Computed values

Formula  Symmetry  Case  Functional  Remark  Top optical phonon [cm⁻¹]
B2 TiRu  Pm-3m  -4.5% uniaxial strain along [111], other dimensions held  DFT (PBEsol)  without LO-TO splitting  275
PtPbBiO6  P312  -1.2% biaxial strain parallel to (0001)  DFT (PBEsol)  without LO-TO splitting  557
MnRu4Ga3  R-3m  lattice fixed to that of MnCo4Ga3  DFT (PBEsol)  without LO-TO splitting  327
Zn2C  P63/mmc  lattice fixed to that of Al2C  hybrid DFT (HSE06)  without LO-TO splitting  546
AlNbO4  F-43m  -  DFT (PBEsol)  without LO-TO splitting  1031
ZrNbSi2  P21/m  -  DFT (PBEsol)  without LO-TO splitting  433
CsKSbH  P3m1  -  hybrid DFT (HSE06)  without LO-TO splitting  1723
Zn2Sb2O7  C2/m  -  DFT (PBEsol)  without LO-TO splitting  893
Cd2Zn4SeS5  P1  uniaxially strained by +3% along [001], zero transverse strain  DFT (PBEsol)  without LO-TO splitting  310
ScHBr2  P63/mmc  on the lattice of LuHBr2  rVV10  without LO-TO splitting  901
hexagonal Mn3Ge  P63/mmc  -  PET-OMat-S (machine-learned potential)  without LO-TO splitting  296
SrGaAlTe4  P4/nbm  -  PET-OMat-S+D3(BJ) (machine-learned potential)  without LO-TO splitting  327
CdIr2Ge2  I4/mmm  -  DFT (r2SCAN)  without LO-TO splitting  330
Nb2Zn  I4/mmm  -  DFT (PBEsol)  without LO-TO splitting  209
NbCoNiAl  F-43m  -  DFT (PBEsol)  without LO-TO splitting  312
Pb2CdI6  P-31m  -2.25% biaxial strain parallel to (0001)  HSE06+D3  without LO-TO splitting  125